clean Cu(100), surface Cu atom (bonded to 8 Cu, and to S of the adsorbate; 0.1 Å above the adsorbate-free surface's top heavy atom; one of 2 alike) beside intact adsorbed EtSH, coverage 0.99 × 10¹⁴ cm⁻² by PBEsol ΔSCF on r2SCAN+rVV10 geometries (remark: its lab check passed, but had no case like this) → BE(Cu 2p3/2) relative to the Fermi edge with single-line experimental calibration 932.76 eV, ΔBE(Cu 2p3/2) vs. the substrate peak -0.05 eV